First-principles data

We ran DFT (PBEsol) on the (10-10) surface of In2AlPAs2 (space group P-3m1) (6.7 Å film) and found that its density of states within about 0.2 eV of the Fermi level is 0.244 states/eV per atom.
When the (010) facet of orthorhombic ordered AlAs0.5Sb0.5 (space group #38) (d_slab = 8.1 Å) is calculated with HSE06 hybrid DFT, the density of states within about 0.2 eV of the Fermi level is 0.342 states/eV per atom.
We ran r2SCAN+SOC on trigonal Mg6Pd2Cu (space group #164) and found that its density of states within about 0.2 eV of the Fermi level is 0.344 states/eV per atom.
We ran DFT-LDA on the (11-20) facet of trigonal RhPt2Ga2 (space group #164) (d_slab = 8.2 Å) and found that its density of states within about 0.2 eV of the Fermi level is 0.517 states/eV per atom.
When the (110) surface of Pt2Pd (space group I4/mmm) (9.8 Å film) is calculated with DFT-LDA, the density of states within about 0.2 eV of the Fermi level is 1.862 states/eV per atom.
We ran HSEsol on rhombohedral ScCu4P2 (space group #166) and found that its density of states within about 0.2 eV of the Fermi level is 0.132 states/eV per atom.
When the (100) facet of tetragonal SrRh2Zn2 (space group #139) (d_slab = 10.6 Å) is calculated with r2SCAN meta-GGA, the density of states within about 0.2 eV of the Fermi level is 0.581 states/eV per atom.
We ran HSE06 hybrid DFT on the (100) facet of tetragonal Co3Ag2Cu2 (space group #107) (d_slab = 5.3 Å) and found that its density of states within about 0.2 eV of the Fermi level is 0.258 states/eV per atom, its spin polarisation near the Fermi level is -6.56 % and its largest spin moment on one atom is 2.243 μB.
When the (010) surface of VHf3NbC5 (space group Imm2) (9.0 Å film) is calculated with HSE06 hybrid DFT, the density of states within about 0.2 eV of the Fermi level is 0.141 states/eV per atom.
We ran SG4 on Cu5In (space group P-62m) and found that its density of states within about 0.2 eV of the Fermi level is 0.301 states/eV per atom.
When a (110) surface slab of TiMo2 (ca. 11 Å thick, outermost titanium exchanged for tantalum) is calculated with optB88-vdW (remark: doubtful), the density of states within about 0.2 eV of the Fermi level is 0.778 states/eV per atom.
When the (11-20) surface of CaPtAs (space group P-6m2) (8.4 Å film) is calculated with MVS, the density of states within about 0.2 eV of the Fermi level is 0.633 states/eV per atom.
When Ir (space group P63/mmc) is calculated with DFT (PBEsol), the density of states within about 0.2 eV of the Fermi level is 0.995 states/eV per atom and the mean Fermi velocity is 5.720 10⁵ m/s.
We ran r2SCAN+SOC on tetragonal LaRhPdSi2 (space group #119) and found that its density of states within about 0.2 eV of the Fermi level is 0.744 states/eV per atom.
When a (11-20) film of Ta4SnC2P (about 8 Å thick (on the ordered crystal's own axes), with Si for the outermost Sn) is calculated with HSE06 hybrid DFT, the density of states within about 0.2 eV of the Fermi level is 0.395 states/eV per atom.
We ran TM on the (100) facet of tetragonal LaAuN (space group #129) (d_slab = 5.5 Å) and found that its density of states within about 0.2 eV of the Fermi level is 0.324 states/eV per atom.
When the (11-20) facet of trigonal CoPd4Ni3 (space group #156) (d_slab = 3.9 Å) is calculated with DFT (PBEsol), the density of states within about 0.2 eV of the Fermi level is 1.662 states/eV per atom, the spin polarisation near the Fermi level is -57.50 % and the largest spin moment on one atom is 2.052 μB.
When a (010) surface slab of Mg2NiGa3 (thickness ≈ 8 Å, indices referred to the ordered cell, Li substituted for the outermost Mg) is calculated with DFT (PBEsol) (remark: doubtful), the density of states within about 0.2 eV of the Fermi level is 0.380 states/eV per atom.
We ran SOGGA on the (001) facet of triclinic Au8ZnAl2 (space group #2) (d_slab = 13.2 Å) and found that its density of states within about 0.2 eV of the Fermi level is 0.335 states/eV per atom.
When the (110) surface of V3W6Cr2 (space group C2/m) (12.7 Å film) is calculated with HSE06 hybrid DFT, the density of states within about 0.2 eV of the Fermi level is 0.472 states/eV per atom.
When the (001) facet of monoclinic Ag4Cu (space group #15) (d_slab = 4.6 Å) is calculated with DFT (PBEsol) (remark: doubtful), the density of states within about 0.2 eV of the Fermi level is 0.263 states/eV per atom.
When the (110) facet of cubic CrMnIrSi (space group #216) (d_slab = 8.2 Å) is calculated with DFT (PBEsol) (remark: doubtful), the density of states within about 0.2 eV of the Fermi level is 0.617 states/eV per atom, the spin polarisation near the Fermi level is 38.92 % and the largest spin moment on one atom is 3.312 μB.
When the (11-20) facet of trigonal La3GeS2 (space group #164) (d_slab = 10.6 Å) is calculated with optB86b-vdW, the density of states within about 0.2 eV of the Fermi level is 0.514 states/eV per atom.
When the (0001) facet of trigonal Mg2YAs2 (space group #164) (d_slab = 13.7 Å) is calculated with DFT (PBEsol), the density of states within about 0.2 eV of the Fermi level is 0.439 states/eV per atom.
When tetragonal Mg2Rh2Si (space group #127) is calculated with OFR2, the density of states within about 0.2 eV of the Fermi level is 0.457 states/eV per atom.
We ran BEEF-vdW on orthorhombic ScCu2Si (space group #63) and found that its density of states within about 0.2 eV of the Fermi level is 0.431 states/eV per atom.
When RuPt8 (space group I4/mmm) is calculated with GAM, the density of states within about 0.2 eV of the Fermi level is 1.961 states/eV per atom.
We ran DFT (PBEsol) on tetragonal YPdAuAg (space group #119) and found that its density of states within about 0.2 eV of the Fermi level is 0.408 states/eV per atom, its mean Fermi velocity is 5.158 10⁵ m/s, its shear modulus (Hill average) is 40.04 GPa, its Young's modulus (Hill average) is 108.3 GPa, its elastic constant C11 is 150.8 GPa and its elastic constant C12 is 100.2 GPa.
When a (100) surface slab of BaMgIn3 (ca. 7 Å thick, outermost indium exchanged for gallium) is calculated with r2SCAN meta-GGA, the density of states within about 0.2 eV of the Fermi level is 0.584 states/eV per atom.
We ran HSE06 hybrid DFT on a (100) surface slab of V2WSi2 (thickness ≈ 10 Å, indices referred to the ordered cell, Mo substituted for the outermost V) and found that its density of states within about 0.2 eV of the Fermi level is 0.403 states/eV per atom.
When monoclinic Sc5Fe (space group #12) is calculated with HSE06 hybrid DFT, the density of states within about 0.2 eV of the Fermi level is 0.715 states/eV per atom.
When the (010) surface of Pt2GeSi2 (space group P21/m) (7.2 Å film) is calculated with TM, the density of states within about 0.2 eV of the Fermi level is 0.547 states/eV per atom.